## zinc-blende silicon carbide, Cl interstitial (Cl_i), q = +1, without phonon-carrier scattering
HSE06 (partly with r2SCAN force constants) + T-matrix and Boltzmann transport results
remark: the same calculation in r2SCAN missed its lab check on dopants that give free carriers; the defect's scattering is probably a little low; may not be converged in the phonon mesh; from a small supercell, whose images affect the defect strongly
κ_L at room temperature with 1 × 10¹⁷ defects/cm³: 539 W/(m·K)
lattice thermal conductivity at room temperature for a defect concentration of 1 × 10¹⁸ cm⁻³: 522 W/(m·K)
κ_L at room temperature with 1 × 10¹⁹ defects/cm³: 430 W/(m·K)
lattice heat conductivity for 1 × 10²⁰ defects per cubic centimetre at room temperature: 246 W/(m·K)
lattice thermal conductivity κ_L (300 K, 1e21 defects/cm³): 110 W/(m·K)